DFT results

Formula, Symmetry, Case, Method, Result
NaYPt6Au2B2, P6/mmm, -, r2SCAN, magnetic moment per atom 0.00 μB per atom
Mg2Ir intermetallic, I4/mmm, (001) face, "learned potential, on a structure that it relaxed and DFT didn't", "ML-potential ΔE_ads(CO) on the ML-relaxed, not DFT-relaxed, structure -0.63 eV"